Calculated properties

Calculations on the reaction Ru(cymene)(chd)* → Ru(chd)* + cymene* on Ru(10-15) (chd: 1,3-cyclohexadiene, cymene: p-cymene) with r2SCAN+rVV10//rev-vdW-DF2 (remark: this method puts whole depositions too far uphill) yield a reaction energy (each species adsorbed separately) of -0.72 eV. Calculations on the reaction O-H* + Hf(NMe2)4 → O-Hf(NMe2)3* + HNMe2 (Hf(NMe2)4 = tetrakis(dimethylamido)hafnium) on amorphous SiO2 with a methylated surface, used as a model of SiOCH, having 2.8 Si-CH3 and 1.4 OH per square nanometer (surface cell area 1.45 nm²) with optB88-vdW//r2SCAN+rVV10 (remark: not checked against measurements; one patch of a glass that a learned potential made; the slab may have a lower form) yield a reaction energy (from the separated reactants to the adsorbed products) of -2.61 eV, a reaction energy (from the separated reactants to the separated products) of -1.76 eV and a desorption energy of the gaseous product of 0.85 eV. Calculations on the reaction W-[C2H6Si]* + HfCl4 → W-HfCl3* + [C2H6Si]Cl* at a full inhibitor layer of dichlorodimethylsilane (bound by SiMe2Cl2 → SiC2H6* + 2 Cl*; 2.0 per nm²) on bare W(110) surface (surface cell area 1.48 nm²) with rev-vdW-DF2//r2SCAN+rVV10 (remark: not checked against measurements) yield a reaction energy (from the separated reactants to the adsorbed products) of 0.89 eV. With r2SCAN+rVV10//rev-vdW-DF2, we obtain for ZnF* → Zn* + F* on Mo(110) (remark: this method puts whole depositions too far uphill) a reaction energy (each species adsorbed separately) of -0.38 eV. Calculations on the formation of Mo(NH2)Cl4* and H* from Mo(NH3)Cl4* on the Mo/N-terminated β-Mo2N(001) slab with rev-vdW-DF2 (remark: this method puts whole depositions too far uphill) yield a reaction energy (each species adsorbed separately) of -0.18 eV. Calculations on the reaction Ir(CH2CHCH2)2* + H* → Ir(CH2CHCH2)* + CH3CHCH2* on the Ir(111) surface with optB88-vdW//rev-vdW-DF2 (remark: this method puts whole depositions too far uphill) yield a reaction energy (each species adsorbed separately) of 0.13 eV. With RPBE//rev-vdW-DF2, we obtain for the reaction BH2Cl* → BHCl* + H* on Rh(111) (remark: not checked against measurements) a reaction energy (each species adsorbed separately) of 0.28 eV. With rev-vdW-DF2, we obtain for the reaction CHC(CH)N* → CHCCH* + N* on Si-terminated CoSi2(111) precovered with 16.1 Si per nm² (1.12 nm² cell) (remark: not checked against measurements; the surface itself rearranges; the products may have a lower form, or attract) a reaction energy (each species adsorbed separately) of -0.31 eV. With r2SCAN+rVV10, we obtain for the reaction GeH4 → GeH3* + H* on unpassivated, adsorbate-free p(2x2) Si0.5Ge0.5(100) with buckled surface dimers (surface cell area 1.22 nm²) (remark: not checked against measurements; one random arrangement of the alloy) a reaction energy (from the separated reactants to the adsorbed products) of -1.81 eV. With r2SCAN+rVV10//rev-vdW-DF2, we obtain for the reaction Ti(CH3CH(CH3)O)2* → Ti(CH3CH(CH3)O)(CH3C(CH3)O)* + H* on Al-terminated Al3Ti(110) (remark: this method puts whole depositions too far uphill; may include the slab's own magnetism; the program warned about an electronic state) a reaction energy (each species adsorbed separately) of 0.74 eV. With RPBE//rev-vdW-DF2, we obtain for IrCl(ad) → Ir(ad) + Cl(ad) on IrSi(011) (Si termination, b < a < c) (remark: this method puts whole depositions too far uphill) a reaction energy (each species adsorbed separately) of -0.02 eV. With RPBE//rev-vdW-DF2, we obtain for CHCHCHCHCHC* → CHCHCCHCHC* + H* on Co(0001) (remark: not checked against measurements) a reaction energy (each species adsorbed separately) of 0.15 eV.